antiparallel GaSe-type AlSe/PtSe$_{2}$ heterobilayer (AlSe on top) in AbC/BaaB stacking, bottom-up stacking notation, uppercase anions, strained into a commensurate 1×1 cell by rev-vdW-DF2 (remark: not checked against measurements) -> electrostatic potential jump from the vacuum below to the vacuum above 181.1 mV, rigid-layer shear mode frequency 15.5 1/cm, ω$_{LBM}$ (rigid layers) 27.9 1/cm
2L WSi$_{2}$N$_{4}$ (parallel, AbBcBbA BcCaCcB), strain: +2% biaxial, stacking order: bottom → top, anions: uppercase by HSE06-D3(BJ) on r2SCAN+rVV10 geometries (remark: not checked against measurements) -> electrostatic potential jump from the vacuum below to the vacuum above 160.0 mV
bilayer of PtSSe (S-Pt-Se from the bottom) on PtSSe (Se-Pt-S from the bottom) in AcB CaB stacking, site order: bottom to top, uppercase = anion by optB86b-vdW (remark: not checked against measurements) -> electrostatic potential jump from the vacuum below to the vacuum above -97.5 mV, rigid-layer shear mode frequency 19.3 1/cm, ω$_{LBM}$ (rigid layers) 29.8 1/cm, difference in mean electrostatic potential at the atomic sites (upper layer minus lower) -87.0 mV
HfSe$_{2}$-supported SnSSe layer (Se-Sn-S bottom to top) in AbC BcA registry, bottom-up stacking notation, uppercase anions, strained into a commensurate 1×1 cell by optB86b-vdW (remark: not checked against measurements) -> electrostatic potential jump from the vacuum below to the vacuum above -429.4 mV, rigid-layer shear mode frequency 11.8 1/cm, ω$_{LBM}$ (rigid layers) 28.1 1/cm
bilayer of BiTeI (Te-Bi-I from the bottom) in AbC BcA stacking, site order: bottom to top, uppercase = anion by HSE06-D3(BJ) on r2SCAN+rVV10 geometries (remark: not checked against measurements) -> electrostatic potential jump from the vacuum below to the vacuum above -905.7 mV
HfSSe (S-Hf-Se from the bottom) on SnS$_{2}$ bilayer midway between AbC AcB and AbC BaC stacking, bottom-up stacking notation, uppercase anions, strained into a commensurate 1×1 cell by HSE06-D3(BJ) on r2SCAN+rVV10 geometries (remark: not checked against measurements) -> electrostatic potential jump from the vacuum below to the vacuum above -24.2 mV
ZrSSe(S-Zr-Se)/SnSe$_{2}$ in AbC CbA stacking, ZrSSe on top and its atoms listed from the bottom, bottom-up stacking notation, uppercase anions, strained into a commensurate 1×1 cell by rev-vdW-DF2 (remark: not checked against measurements) -> electrostatic potential jump from the vacuum below to the vacuum above -131.6 mV
double-layer WSSe with AbA BcB stacking order and Se-terminated outer surfaces (planes Se, W, S, S, W, Se), layers pressed together at 2 GPa, registry given from bottom to top, anions as capital letters by HSE06-D3(BJ) on r2SCAN+rVV10 geometries (remark: not checked against measurements) -> electrostatic potential jump from the vacuum below to the vacuum above -88.0 mV